Computed values

ordered W0.5Mo0.5S2 (P-6m2), carriers: electrons / HSE06 / HSE06 minimum direct CB1–CB2 splitting near the CBM: 0.38 eV / minimum direct CB1–CB2 splitting near the CBM (HSE06, up to 5 eV): 0.38 eV
rubidium germanium bromide (R3m), carriers: electrons / a calculation of masses (PBEsol's bands fitted to HSE06's, with spin-orbit coupling) / HSE06 minimum direct CB1–CB2 splitting near the CBM: 0.15 eV